First-principles data

At the PBE0@PBE level, a sheet of BiSbSeTe2 (+1.5% uniaxial strain in its plane, at right angles to a shortest lattice vector) shows an electron affinity of 4.2 eV.
At the DFT-r2SCAN level, a sheet of GST-124 shows a VBM depth below vacuum of 5.0 eV.